Calculated properties

HSE06 gives a slab model of the (100) surface of Sn3ScMg2 (~9 Å slab cut parallel to {110} of the tetragonal parent structure, with In occupying the outermost Mg sites) a WF of 4.00 eV.
SevenNet-0 (machine-learned potential) predicts that Ga6Pt3NiLa (P-6m2) has a bulk elastic modulus of 116 GPa.
SevenNet-0 (machine-learned potential) gives a neutral tantalum antisite on the niobium site (site 2 of 2) in MoNb2TaS8 (Cm) (24-atom supercell, referenced to the pure elements) (remark: doubtful: it includes the strain energy of another functional's geometry) an E_form of -0.17 eV.
MS-B86bl gives a (101)-oriented Zn2AgY3 surface (P4/mmm) (t_film = 6.7 Å) a D(E) averaged from about 0.2 eV below to about 0.2 eV above EF of 1.126 states/eV per atom.
r2SCAN+rVV10 gives substitutional platinum on the nickel site in a sheet of NiSn2F6 (1 out of 4) an EA of 4.54 eV.
r2SCAN gives the (101) surface of Pd3Al (I4/mcm) (4.4 Å film) a mean distance to the closest neighbouring atom of 2.483 Å, a film thickness measured between the outermost atomic centers of 2.328 Å and a minimum distance between any two atoms of 2.472 Å.
PBEsol gives substitutional carbon on the oxygen site (next to 5 Hf and 1 Zr) in ZrHf3O (P1) (1 out of 6) a D(E) averaged from about 0.4 eV below to about 0.4 eV above EF of 0.640 states/eV per atom.
r2SCAN predicts that a neutral cesium vacancy in In2TlCsI4 (P2/m) (32-site supercell) has a calculated largest Eg near the Fermi energy of 1.470 eV and a calculated HOMO-LUMO energy gap ΔEHL of 0.377 eV.
PBEsol gives substitutional silicon on the carbon site in MAX-phase GaTi2C (x_Si = 25%) a D(E) averaged from about 0.4 eV below to about 0.4 eV above EF of 0.547 states/eV per atom.
HSE12s predicts that a (11-20)-oriented NbCrCN surface (R3m) (t_film = 7.6 Å) has a magnetization M of 0.52 μ_B/atom.
SOGGA gives the (100) surface of Ti3Ta (Imm2) (5.6 Å film) (remark: doubtful: it includes the strain energy of another functional's geometry) a specific surface energy of 2.35 J/m².
r2SCAN gives a (010)-oriented Pd3La3Ge surface (Imm2) (t_film = 4.3 Å) a specific surface energy of 1.04 J/m².
PET-OMAD-S (machine-learned potential) gives a neutral Pd interstitial in PdAu2Sn2 (C2/c) (30-atom cell, from the pure elements) an E_form of 0.48 eV.
MS-B86bl predicts that Pt substituting for Pd in VPd2Ag (P4/mmm) (1 in 16) (remark: doubtful: it includes the strain energy of another functional's geometry) has a substitution energy of -0.44 eV.
HISS predicts that a (100) film of Rb2AuCuTe2 (about 8 Å thick (on the ordered crystal's own axes), with K for the outermost Rb) has a VBM depth below vacuum of 4.65 eV.
PBEsol gives Ca2ZrSnN4 (P2/m) a V/N of 13.1 Å³ per atom.